DFT (r2SCAN) predicts that Y3Ge3Si2 (P-62m, no. 189) has a field gradient Vzz (Si) of -3.10 ×10²¹ V/m² and a field gradient's asymmetry (Si) of 0.00. DFT (r2SCAN) predicts that NiCu2 (Cmcm) has a field gradient Vzz (Ni) of -0.37 ×10²¹ V/m², a field gradient's asymmetry (Ni) of 0.44, a quadrupole coupling size (Ni) of 1.43 MHz, a highest NQR line (Ni) of 0.739 MHz, a field gradient Vzz (Cu) of -0.20 ×10²¹ V/m² and a field gradient's asymmetry (Cu) of 0.61. DFT (r2SCAN) gives LaAg2Sn2 (P4/nmm) a field gradient Vzz (La) of 5.28 ×10²¹ V/m², a field gradient's asymmetry (La) of 0.00, a quadrupole coupling size (La) of 26.3 MHz and a highest NQR line (La) of 5.63 MHz. r2SCAN+rVV10 gives CaLaAsTe (R3m, no. 160) a field gradient Vzz (Ca) of 0.013 ×10²¹ V/m², a field gradient's asymmetry (Ca) of 0.00, a quadrupole coupling size (Ca) of 0.012 MHz, a highest NQR line (Ca) of 0.003 MHz, a field gradient Vzz (La) of 1.98 ×10²¹ V/m² and a field gradient's asymmetry (La) of 0.00. DFT (r2SCAN) gives Ca2Pt2In3Sn (Cm, no. 8) a field gradient Vzz (Sn) of 11.8 ×10²¹ V/m² and a field gradient's asymmetry (Sn) of 0.28. r2SCAN+U predicts that Li4CrNbO6 (C2, no. 5) has a field gradient Vzz (Cr) of -0.36 ×10²¹ V/m², a field gradient's asymmetry (Cr) of 0.15, a quadrupole coupling size (Cr) of 1.29 MHz, a highest NQR line (Cr) of 0.649 MHz, a field gradient Vzz (Nb) of 2.45 ×10²¹ V/m² and a field gradient's asymmetry (Nb) of 0.65. r2SCAN+rVV10 predicts that CsSnPS4 (Pnma, no. 62) has a field gradient Vzz (Cs) of 6.34 ×10²¹ V/m², a field gradient's asymmetry (Cs) of 0.75, a quadrupole coupling size (Cs) of 0.526 MHz, a highest NQR line (Cs) of 0.106 MHz, a field gradient Vzz (Sn) of 10.1 ×10²¹ V/m² and a field gradient's asymmetry (Sn) of 0.51. r2SCAN+U gives Cs2UBr5F (Cm, no. 8) a field gradient Vzz (F) of 1.52 ×10²¹ V/m² and a field gradient's asymmetry (F) of 0.01. DFT (r2SCAN) gives Ga2GeSe4 (Cccm, no. 66) a field gradient Vzz (Ga) of -2.41 ×10²¹ V/m², a field gradient's asymmetry (Ga) of 0.73, a quadrupole coupling size (Ga) of 9.97 MHz, a highest NQR line (Ga) of 5.41 MHz, a field gradient Vzz (Ge) of -1.97 ×10²¹ V/m² and a field gradient's asymmetry (Ge) of 0.65. r2SCAN+rVV10 gives Rb2Nb3Cl9 (C2/m, no. 12) a field gradient Vzz (Rb) of -3.81 ×10²¹ V/m², a field gradient's asymmetry (Rb) of 0.51, a quadrupole coupling size (Rb) of 12.3 MHz and a highest NQR line (Rb) of 6.42 MHz. DFT (r2SCAN) gives MgZrPd2Bi2 (I-42d, no. 122) a field gradient Vzz (Mg) of 0.09 ×10²¹ V/m², a field gradient's asymmetry (Mg) of 0.00, a quadrupole coupling size (Mg) of 0.412 MHz, a highest NQR line (Mg) of 0.124 MHz, a field gradient Vzz (Bi) of -18.5 ×10²¹ V/m² and a field gradient's asymmetry (Bi) of 0.70. DFT (r2SCAN) gives La2MgSi2 (P4/mbm, no. 127) a field gradient Vzz (La) of 8.84 ×10²¹ V/m², a field gradient's asymmetry (La) of 0.38, a quadrupole coupling size (La) of 44.0 MHz, a highest NQR line (La) of 9.29 MHz, a field gradient Vzz (Mg) of -0.11 ×10²¹ V/m² and a field gradient's asymmetry (Mg) of 0.00. DFT (r2SCAN) gives Ti2CP (P63/mmc, no. 194) a field gradient Vzz (P) of -2.88 ×10²¹ V/m² and a field gradient's asymmetry (P) of 0.00. r2SCAN+rVV10 predicts that C8H22N8NiO10 (P-1, no. 2) has a field gradient Vzz (Ni) of 1.52 ×10²¹ V/m², a field gradient's asymmetry (Ni) of 0.59, a quadrupole coupling size (Ni) of 5.94 MHz and a highest NQR line (Ni) of 3.14 MHz. r2SCAN+rVV10 gives PdN2Se (Cmcm, no. 63) a field gradient Vzz (N) of -11.5 ×10²¹ V/m², a field gradient's asymmetry (N) of 0.00, a quadrupole coupling size (N) of 5.69 MHz, a highest NQR line (N) of 4.27 MHz, a field gradient Vzz (Se) of 7.08 ×10²¹ V/m² and a field gradient's asymmetry (Se) of 0.92. r2SCAN+U+rVV10 gives TiCl3 (C2/m) a field gradient Vzz (Ti) of 6.52 ×10²¹ V/m², a field gradient's asymmetry (Ti) of 0.01, a quadrupole coupling size (Ti) of 38.9 MHz and a highest NQR line (Ti) of 8.34 MHz. DFT (r2SCAN) predicts that Li2Cr3PaN6 (C2/m, no. 12) has a field gradient Vzz (Li) of -0.12 ×10²¹ V/m², a field gradient's asymmetry (Li) of 0.37, a quadrupole coupling size (Li) of 0.112 MHz and a highest NQR line (Li) of 0.057 MHz. DFT (r2SCAN) gives Mg2In6Ga (C2/m, no. 12) a field gradient Vzz (Mg) of 0.21 ×10²¹ V/m², a field gradient's asymmetry (Mg) of 0.56, a quadrupole coupling size (Mg) of 1.02 MHz, a highest NQR line (Mg) of 0.290 MHz, a field gradient Vzz (Ga) of -5.15 ×10²¹ V/m² and a field gradient's asymmetry (Ga) of 0.43. DFT (r2SCAN) predicts that Ti2VIr3 (Pmmm) has a field gradient Vzz (Ti) of -0.90 ×10²¹ V/m², a field gradient's asymmetry (Ti) of 0.47, a quadrupole coupling size (Ti) of 5.40 MHz, a highest NQR line (Ti) of 1.13 MHz, a field gradient Vzz (V) of 1.16 ×10²¹ V/m² and a field gradient's asymmetry (V) of 0.66. DFT (r2SCAN) gives BaBiNbO6 (P-31c, no. 163) a field gradient Vzz (Ba) of -2.72 ×10²¹ V/m², a field gradient's asymmetry (Ba) of 0.00, a quadrupole coupling size (Ba) of 15.5 MHz, a highest NQR line (Ba) of 7.75 MHz, a field gradient Vzz (Bi) of 4.13 ×10²¹ V/m² and a field gradient's asymmetry (Bi) of 0.00. DFT (r2SCAN) gives Fe5GeB2 (I4/mcm, no. 140) a field gradient Vzz (Ge) of 3.11 ×10²¹ V/m², a field gradient's asymmetry (Ge) of 0.00, a quadrupole coupling size (Ge) of 14.8 MHz, a highest NQR line (Ge) of 2.46 MHz, a field gradient Vzz (B) of 0.23 ×10²¹ V/m² and a field gradient's asymmetry (B) of 0.56. DFT (r2SCAN) gives TaV2W2 (R-3m, no. 166) a field gradient Vzz (Ta) of 3.24 ×10²¹ V/m², a field gradient's asymmetry (Ta) of 0.00, a quadrupole coupling size (Ta) of 248 MHz, a highest NQR line (Ta) of 53.2 MHz, a field gradient Vzz (V) of 0.41 ×10²¹ V/m² and a field gradient's asymmetry (V) of 0.00. r2SCAN+U gives FeAl2O4 (I41/amd) a field gradient Vzz (O) of 0.71 ×10²¹ V/m², a field gradient's asymmetry (O) of 0.43, a quadrupole coupling size (O) of 0.439 MHz and a highest NQR line (O) of 0.127 MHz. r2SCAN+rVV10 gives BiSbTe3 (R3m, no. 160) a field gradient Vzz (Bi) of 4.15 ×10²¹ V/m², a field gradient's asymmetry (Bi) of 0.00, a quadrupole coupling size (Bi) of 42.4 MHz, a highest NQR line (Bi) of 7.06 MHz, a field gradient Vzz (Sb) of 0.33 ×10²¹ V/m² and a field gradient's asymmetry (Sb) of 0.00. DFT (r2SCAN) gives NbFe4Co (F-43m, no. 216) a field gradient Vzz (Nb) of 0.00 ×10²¹ V/m², a field gradient Vzz (Fe) of -5.93 ×10²¹ V/m², a field gradient's asymmetry (Fe) of 0.00 and a field gradient Vzz (Co) of 0.00 ×10²¹ V/m². r2SCAN+rVV10 predicts that BaAu2SnSe4 (C2221, no. 20) has a field gradient Vzz (Ba) of 4.33 ×10²¹ V/m², a field gradient's asymmetry (Ba) of 0.26, a quadrupole coupling size (Ba) of 24.7 MHz, a highest NQR line (Ba) of 12.5 MHz, a field gradient Vzz (Sn) of -1.32 ×10²¹ V/m² and a field gradient's asymmetry (Sn) of 0.98. DFT (r2SCAN) gives VMoFe2 (P4/mmm, no. 123) a field gradient Vzz (V) of -1.14 ×10²¹ V/m², a field gradient's asymmetry (V) of 0.00, a quadrupole coupling size (V) of 1.43 MHz, a highest NQR line (V) of 0.307 MHz, a field gradient Vzz (Mo) of 1.04 ×10²¹ V/m² and a field gradient's asymmetry (Mo) of 0.00. DFT (r2SCAN) gives zirconium silicon sulfide (ZrSiS) (P4/nmm, no. 129) a field gradient Vzz (Zr) of 0.09 ×10²¹ V/m², a field gradient's asymmetry (Zr) of 0.00, a quadrupole coupling size (Zr) of 0.391 MHz, a highest NQR line (Zr) of 0.117 MHz, a field gradient Vzz (Si) of -4.53 ×10²¹ V/m² and a field gradient's asymmetry (Si) of 0.00. r2SCAN+U gives NiAlCrO4 (P41) a field gradient Vzz (Ni) of 5.66 ×10²¹ V/m², a field gradient's asymmetry (Ni) of 0.35, a quadrupole coupling size (Ni) of 22.2 MHz, a highest NQR line (Ni) of 11.3 MHz, a field gradient Vzz (Al) of -0.66 ×10²¹ V/m² and a field gradient's asymmetry (Al) of 0.78. DFT (r2SCAN) predicts that Ba2Ga3Al (Fmmm, no. 69) has a field gradient Vzz (Al) of 1.17 ×10²¹ V/m², a field gradient's asymmetry (Al) of 0.06, a quadrupole coupling size (Al) of 4.13 MHz and a highest NQR line (Al) of 1.24 MHz. DFT (r2SCAN) gives Ti3AgZn4 (Pmmm, no. 47) a field gradient Vzz (Ag) of 6.77 ×10²¹ V/m² and a field gradient's asymmetry (Ag) of 0.29. r2SCAN+rVV10 predicts that K2AgLaBr6 (P21/c, no. 14) has a field gradient Vzz (La) of 1.52 ×10²¹ V/m², a field gradient's asymmetry (La) of 0.49, a quadrupole coupling size (La) of 7.59 MHz and a highest NQR line (La) of 1.59 MHz.